Calculated properties

Task: estimate the HSE06 result for interstitial H in loosely packed, low-density amorphous InGaZnO4 (4.75 g/cm³) (averaged over 3 sites with the hydroxyl O coordinated by 2 In and 1 Zn) (remark: a learned potential made the glass; not checked against measurements).
Answer: lowest single-hop barrier (charge +1, the proton moves to another O) 0.65 eV